VCl3 (P-31m), sheet, 2 layers by HSE06+D3 => average nearest-neighbor distance ⟨d$_{NN}$⟩ 2.381 Å, vertical height h between the lowest and highest atoms 8.718 Å, avg. interlayer spacing 6.034 Å